{"compound": "rutile-type CrO2", "method": "vdW-DF-cx", "density of states within about 0.2 eV of the Fermi level [states/eV per atom]": 0.244, "spin polarisation near the Fermi level [%]": 100, "largest spin moment on one atom [μB]": 2.023}
{"compound": "rhombohedral YAgOSe", "space_group": "R-3m", "method": "SevenNet-l3i5 (machine-learned potential)", "volume [Å³ per atom]": 19.1}
{"compound": "monoclinic Ca2RuSi2", "space_group": "C2/m", "system": "(010) facet, 6.4 Å film", "method": "PET-MAD-S 1.6 (machine-learned potential)", "surface energy [J/m²]": 1.33}
{"compound": "cubic AuSnBi", "space_group": "F-43m", "method": "PET-OMAD-S (machine-learned potential)", "elastic constant C11 [GPa]": 86.07, "elastic constant C12 [GPa]": 56.95, "elastic constant C44 [GPa]": -5.19}
{"compound": "Cu2PS4", "space_group": "I-42m", "method": "MACE-MPA-0 (machine-learned potential)", "volume [Å³ per atom]": 19.6}
{"compound": "tetragonal SrHfO3", "space_group": "I4/mcm", "system": "Rb substituting for Sr, 1 in 8", "method": "hybrid DFT (HSE06)", "remark": "doubtful: it includes the strain energy of another functional's geometry", "substitution energy [eV]": 5.70}
{"compound": "Au7Zn2Ga2", "space_group": "Imm2", "system": "(010) surface, 12.4 Å film", "method": "hybrid DFT (HSE06)", "computed band gap [eV]": 0.00}
{"compound": "Cd2HgTe3", "space_group": "Imm2", "system": "(010) surface, 6.9 Å film", "method": "r2SCAN+D3(BJ)-ATM", "ionization energy [eV]": 5.20}
{"compound": "scheelite-type CaMoO4", "space_group": "I41/a", "system": "Ga substituting for Mo, 1 in 4", "method": "r2SCAN+rVV10", "net spin moment of the cell [μB]": 3, "largest spin moment on one atom [μB]": 0.582}
{"compound": "YbSn3", "system": "(111) slab, about 11 Å thick", "method": "DFT (PBEsol)", "remark": "doubtful", "density of states within about 0.2 eV of the Fermi level [states/eV per atom]": 0.412}
{"compound": "hexagonal Y6GaSn2", "space_group": "P-62m", "system": "neutral gallium on the tin site (Ga_Sn), 27-atom cell, from the pure elements", "method": "SOGGA11", "remark": "doubtful: it includes the strain energy of another functional's geometry", "formation energy [eV]": 0.88}
{"compound": "Cs2NaFeCl6", "space_group": "I4/mmm", "system": "Se substituting for Cl, 1 in 18", "method": "PET-OMat-S (machine-learned potential)", "substitution energy [eV]": 2.54}